DFT results

| crystal | space group | system | method | result | lab value |
|---|---|---|---|---|---|
| hcp Ag | P63/mmc | -1% biaxial strain in the (0001) plane | r²SCAN | density of states within about 0.2 eV of the Fermi energy 0.275 states/eV per atom; avg. Fermi velocity vF 13.87 10⁵ m/s; direction-averaged in-plane stress σip (positive for tension) -1.910 GPa | - |
| Zn2SeTe | Pmn21 | Pm order with 50% unlike pairs | PBEsol | computed E_gap 0.78 eV | ZnSe0.5Te0.5 (alloy, F-43m): band gap = 2.3 eV |